Simulation summary

We ran DFT (r2SCAN) on N on O's site in amorphous InGaZnO4 (cooled at 270 K/ps) (at an O site originally bonded to Ga at 1.84 Å, Zn at 1.98 Å, Zn at 2.15 Å, In at 2.20 Å) (remark: a learned potential made the glass; not checked against measurements, and a related check on crystals missed; the RPA puts such levels lower in energy; one site in one model) and found that its transition level (-/+) below Ec is 0.93 eV.